DFT results

According to PBEsol, Sc at the grain boundary of a Σ5 (001) twist bicrystal of fcc Cu (1.56 solute atoms per nm²) (remark: the same calculation in r2SCAN missed its lab check) has a segregation energy at the most favorable segregation site, referenced to the lowest-energy bulk Cu site (negative means segregation is favorable) of -0.63 eV.